With r2SCAN+rVV10, we obtain for Cr-substituted m-phase HfO2 (P21/c) with a Cr cation fraction of 6.25% and a compensating O-vacancy fraction of 1.56% (stress-free, one quasi-random Hf30Cr2O63 cell) an effective coordination number of Cr of 5.3, a mean bond length of Cr of 1.997 Å, an effective coordination number of Hf of 6.6, a mean bond length of Hf of 2.120 Å, an effective coordination number of O of 3.4 and a mean bond length of O of 2.115 Å.

With RPBE//rev-vdW-DF2, we obtain for the dissociation of adsorbed AlHI into adsorbed AlI and H on the Al/Ir-terminated IrAl(110) surface (remark: this method puts whole depositions too far uphill; a bond is so stretched that an adsorbate may be little more than its pieces) a reaction energy (each species adsorbed separately) of -0.13 eV.

Calculations on TiSi2 (titanium silicide) (space group Fddd, no. 70) (C54 structure, axes b < a < c, in tension along [110], other stresses relaxed) with r2SCAN yield a Young's modulus (at small strain) of 296 GPa.

With RPBE, we obtain for Mo (space group Im-3m) (in tension along [210], other stresses relaxed) (remark: the same calculation in r2SCAN missed its lab check) an ideal tensile strength (first peak of the true stress) of 23.8 GPa.

With HSE06, we obtain for a F–P defect pair (F_{i}–P_{Si}) in quartz (SiO2) (space group P3_221, no. 154) (charge +1, spin 1/2, about C1 symmetry, nucleus: O with 2 Si at 1.63 to 1.65 Å, 2.18 Å from the atom with the most spin) (remark: HSE06, which gave the structure, may spread the hole too far) an isotropic ¹⁷O hyperfine coupling a of -65.7 MHz, an axial ¹⁷O hyperfine coupling b (A∥ = a + 2b) of -31.9 MHz, a quadrupole coupling eQVzz/h of ¹⁷O of -4.56 MHz, a field-gradient asymmetry η of 0.53, a net spin on the atom (in its Voronoi cell) of 0.184 electrons and a net s spin on the atom (in its PAW sphere) of 0.009 electrons.

With r2SCAN+rVV10//rev-vdW-DF2, we obtain for CH3CCHCCH2* on Si-terminated PtSi(011) (setting with b < a < c) (remark: the same calculation in rev-vdW-DF2 missed its lab check) a formation energy (against CH4(g) and H2(g)) of 4.66 eV.

Calculations on Al_Hf–V_O complex at the 180° (110) domain wall in orthorhombic Pca2_1 HfO2 (with the tetragonal pattern reversed and the polar layers in register, charge +1, defect at (0, 0, 0) and (0.25, -0.25, 0.25) of the non-polar parent's cell, 3-fold O site, one defect per 73 Å² of wall) with HSE06 on r2SCAN+rVV10 geometries (remark: not checked against measurements; uncorrected for its images' field, which can attract the wall) yield a binding energy to the wall (positive if they attract) of 0.848 eV and a size of its energy difference between the two domains of 0.002 eV.

Calculations on electron-impact ion-pair formation from gas-phase SnCl3I giving SnCl3⁺ and I⁻ with r2SCAN-D4//ωB97X-D3(BJ) (remark: not checked against measurements) yield a thermochemical threshold energy at 0 K of 8.11 eV.

Calculations on the gas-phase dissociation Sb(OMe) → Sb + OCH3 with PBE0-D3(BJ)//ωB97X-D3(BJ) (remark: not checked against measurements) yield a bond dissociation energy at 0 K of 2.38 eV.

With rev-vdW-DF2, we obtain for an ordered monolayer of the amine C8H19N (R-NH2 → RNH2*, R = octyl) on bare monoclinic WO3(001) (3.69 molecules per nm², 2 per cell) (remark: this kind of calculation missed its lab check) a monolayer thickness (from the uncoated surface's top atom to the molecules', not counting H) of 6.5 Å.

Calculations on near-interfacial V_O defect with one H atom added, a-Al2O3 on a-InGaZn4O7 (6.4 Å into the amorphous InGaZn4O7 from interface 1) with HSE06 (remark: one site in one model; the passivant doesn't stay bonded at the defect) yield a net spin moment (charge state +3) of 0.00 μB, a length of the H atom's shortest bond, to O (charge state +3) of 0.969 Å and an intrinsic atomic orbital (IAO) charge of the H atom (charge state +3) of 0.38 e.

Calculations on F-atom loss on electron ionization of gaseous WSF4 (products: WSF3⁺ + F + 2 e⁻) with ωB97M-V//ωB97X-D3(BJ) (remark: not checked against measurements) yield a thermochemical threshold energy at 0 K of 13.41 eV.